Q: What does WC give for the (100) C54 TiGe₂ surface in Fddd (slab thickness = 11.2 Å)?
A: The electronic DOS in a window of about ±0.2 eV centered on the Fermi energy is 0.634 states/eV per atom.